DFT results

Formula, Symmetry, Case, Method, Remark, Result
beta-Ga₂O₃, -, "V_{Ga}-Hᵢ, charge -1, at a 4-fold site of Ga, Cs symmetry, local vibrational mode: the highest of 2, mainly a stretch of O-H", HSE06 at r²SCAN's lattice, -, ω_harm 3655 cm^-1
monoclinic ZrO₂, "P2₁/c, no. 14", "Cl_{O}, Wyckoff position 4e, coordinated by 3 Zr and 1 O at 2.21 Å on average, Δμi = 0 for all elements (elemental references)", DFT-HSE06, a lower state may be missing; not checked against measurements, defect formation energy at mid-gap 3.29 eV; ground-state defect charge for EF − EV = Eg/2 1 e; energy of formation for net charge +1 with the electron chemical potential at the VBM 0.65 eV
non-crystalline InGaZnO₄, -, "Zn atom (bonded to 5 O; to 6 O without the defect; 2.32 Å from the defect) at an O vacancy holding one H (charge +1; as H on metal; the missing O was bonded to 2 In, 1 Ga and 1 Zn; nearest metals Ga at 2.0 Å, In at 2.3 Å, Zn at 2.3 Å, In at 2.4 Å and Zn at 3.3 Å)", LAK on r²SCAN geometries, such values missed their lab check; a learned potential made the glass, ⁶⁷Zn quadrupolar coupling constant C_Q 16.2 MHz
OH-terminated amorphous SiO₂ (4.1 OH nm⁻²), -, "band of the O-H stretch of OH bonded to Si (one mode per cell) at the reacting site before the step O-H* + O-MoCl4* → (O)2MoCl3* + HCl (earlier: MoCl5 binds at O-H and loses Cl as HCl), 1.5 nm² surface cell", DFT-PBEsol, "one small patch, and a learned potential made the glass", average length of the stretching bonds 0.973 Å
aqueous [TiO(CHO2)(OH)(H2O)3], -, "distorted octahedral, singlet, ligand bound by 1 carboxyl O; ligand, in any protonation state: formate", B3LYP-D4/C-PCM with no outer waters, -, Ti–O(carboxyl) bond length 2.024 Å; titanium–oxo bond distance 1.647 Å; Ti–O(hydroxide) bond distance 1.871 Å; shortest Ti–O(water) distance 2.157 Å; length of the longest titanium–water bond 2.485 Å
"bond-breaking step HCOOH* → COOH* + H* on oxygen-precovered ruthenium (0001), 11.8 O nm⁻²", -, supercell area of 1.02 nm², rev-vdW-DF2, not checked against measurements, reaction energy with each species adsorbed separately 0.34 eV
gaseous AlMe(CF3), -, name: methyl(trifluoromethyl)aluminium, r²SCAN-D4//ωB97X-D3(BJ), not checked against measurements, IE_v 8.12 eV; IP_ad (cation rearranges during geometry optimization) 5.97 eV; vertical first electron affinity 1.11 eV; adiabatic electron affinity EA_ad 1.53 eV; vertical electron detachment energy of the anion 1.82 eV
short-circuited thin-film capacitor of (001)-oriented P4mm BaTiO₃ contacted by the SrO planes of two SrRuO₃(001) electrodes, -, "17 cation planes thick, ending in TiO2, at -2% biaxial strain, cubic perovskite SrRuO3 strained to fit the film, abrupt single-domain model, at the interface that the polarization points toward", r²SCAN+rVV10, not checked against measurements, interlayer spacing between the last cation layer of the film and the first electrode layer 1.89 Å; electrode rumpling (first atomic layer) 0.13 Å; σ_Bader (electrode half next to the interface) 0.64 e/nm²; Bader atomic charge averaged over the film's outermost O atoms -1.30 e; signed distance from the film's outermost cation plane to its outermost oxygen atom (outward positive) -0.12 Å